DFT (PBEsol) gives the band of the Si-C stretch of CH3 bonded to Si (mixed with the wag of SiH2 bonded to C and Si; one mode per cell) at the reacting site after the step SiH3CH3(g) → SiH2CH3* + H* (at the two atoms of one dimer (bare Si and bare Si)) on clean Si0.5Ge0.5(001)-2×1 (2.5 nm² cell) (remark: the product may have lower forms) a harmonic frequency of 694 cm⁻¹.